According to HSE06 (partly with r2SCAN force constants) + T-matrix and Boltzmann transport, tantalum incorporated on the indium sublattice (TaIn) in wurtzite InN (charge +2, no free-carrier scattering, 1e20 defects/cm³, averaged over directions) (remark: the same calculation in r2SCAN missed its lab check on dopants that give free carriers; the defect's scattering is probably a little low; from a small supercell, whose images affect the defect strongly) has a κL reduction at 300 K of 42 % and an increase in inverse thermal conductivity at 300 K of 5.6 m K/kW. According to HSE06 (partly with r2SCAN force constants) + T-matrix and Boltzmann transport, calcium incorporated on the carbon sublattice (CaC) in beta-CSi (charge +2, Ca relaxed off the site, no free-carrier scattering, 1e20 defects/cm³) (remark: the same calculation in r2SCAN missed its lab check on dopants that give free carriers; the defect's scattering is probably a little low; may not be converged in the phonon mesh; from a small supercell, whose images affect the defect strongly) has a κL reduction at 300 K of 65 % and an increase in inverse thermal conductivity at 300 K of 3.5 m K/kW. According to PBEsol (partly with r2SCAN force constants) + T-matrix and Boltzmann transport, rhenium incorporated on the indium sublattice (ReIn) in GaInO4Zn (R3m) (ordered model, charge +1, 3 unpaired electrons, no free-carrier scattering, 1e20 defects/cm³, averaged over directions) (remark: the same calculation in r2SCAN missed its lab check on dopants that give free carriers; the defect's scattering is probably a little low; leaves out scattering by the defect's spin or reorientation; the real, disordered material conducts heat much less well; probably a little high, from the phonon mesh) has a κL reduction at 300 K of 6.8 % and an increase in inverse thermal conductivity at 300 K of 3.2 m K/kW. At the r2SCAN + T-matrix and Boltzmann transport level, cerium incorporated on the gallium sublattice (CeGa) in alpha-GaN (charge +1, no free-carrier scattering, 1e20 defects/cm³, averaged over directions) (remark: this method missed its lab check on dopants that give free carriers; the defect's scattering is probably a little low) shows a κL reduction at 300 K of 63 % and an increase in inverse thermal conductivity at 300 K of 7.1 m K/kW. At the HSE06 (partly with r2SCAN force constants) + T-matrix and Boltzmann transport level, silicon at an interstitial site (Si_i) in corundum-type Ga2O3 (charge +4, no free-carrier scattering, 1e20 defects/cm³, averaged over directions) (remark: the same calculation in r2SCAN missed its lab check on dopants that give free carriers; the defect's scattering is probably a little low) shows a κL reduction at 300 K of 27 % and an increase in inverse thermal conductivity at 300 K of 26 m K/kW. According to PBEsol (partly with r2SCAN force constants) + T-matrix and Boltzmann transport, Cr on In's site in zinc-blende InP (F-43m) (neutral, 3 unpaired electrons, 1e20 defects/cm³) (remark: the same calculation in r2SCAN missed its lab check; leaves out scattering by the defect's spin or reorientation; rough, as its electronic state depends on the k-points; sensitive to a small gap between the defect's levels) has a κL reduction at 300 K of 78 % and an increase in inverse thermal conductivity at 300 K of 69 m K/kW. At the HSE06 (partly with r2SCAN force constants) + T-matrix and Boltzmann transport level, molybdenum at an interstitial site (Mo_i) in BN (F-43m) (neutral, 1e20 defects/cm³) (remark: the same calculation in r2SCAN missed its lab check; from a small supercell, whose images affect the defect strongly) shows a κL reduction at 300 K of 81 % and an increase in inverse thermal conductivity at 300 K of 4.6 m K/kW. According to PBEsol (partly with r2SCAN force constants) + T-matrix and Boltzmann transport, interstitial Cu in rutile SnO2 (P42/mnm) (charge +2, 1 unpaired electron, no free-carrier scattering, 1e20 defects/cm³, averaged over directions) (remark: the same calculation in r2SCAN missed its lab check on dopants that give free carriers; the defect's scattering is probably a little low; leaves out scattering by the defect's spin or reorientation) has a κL reduction at 300 K of 37 % and an increase in inverse thermal conductivity at 300 K of 15 m K/kW. At the HSE06 (partly with r2SCAN force constants) + T-matrix and Boltzmann transport level, V_O in monoclinic O2Zr (P21/c) (fourfold O site, neutral, 1e20 defects/cm³, averaged over directions) (remark: the same calculation in r2SCAN missed its lab check; the host's anharmonic force constants fit less well than usual; a lower structure may have been missed; this charge state may not be the stable one) shows a κL reduction at 300 K of 4.1 % and an increase in inverse thermal conductivity at 300 K of 4.1 m K/kW. According to PBEsol (partly with r2SCAN force constants) + T-matrix and Boltzmann transport, iridium incorporated on the germanium sublattice (IrGe) in zinc blende Ge0.5Si0.5 (F-43m) (ordered model, neutral, 1 unpaired electron, 1e20 defects/cm³) (remark: the same calculation in r2SCAN missed its lab check; leaves out scattering by the defect's spin or reorientation; from a small supercell, whose images affect the defect strongly; the real, disordered material conducts heat much less well) has a κL reduction at 300 K of 71 % and an increase in inverse thermal conductivity at 300 K of 23 m K/kW.